{"compound": "amorphous As24Se39Te37", "method": "r2SCAN+rVV10", "remark": "a learned potential made the glass; this method failed its lab check; its conductivities tend to be low", "k_AF (T = 600 K) [W m-1 K-1]": 0.135}